formula; space group; method; result; measured
Mg₃Sb₂; #167; hybrid DFT (HSE06); theoretical electronic band gap 0.38 eV; Mg3Sb2 (P-3m1): band gap = 0.82 eV (0 K)
SSc₄Te₅; #12; r2SCAN+rVV10; "solar absorptance at zero transmittance 63 %; T_vis of a 10 nm film 36 %; width of the photon-energy range with hyperbolic dispersion 0.13 eV; mean imaginary dielectric constant ε₂ due to interband transitions at wavelengths of 800 to 2500 nm 3.8"; -
SrCa; P4/nmm; DFT (r2SCAN); theoretical electronic band gap 0.00 eV; -
F₂O₄Rb₅Sb; #38; DFT (r2SCAN); r2SCAN-calculated gap in the absence of spin-orbit effects 3.53 eV; -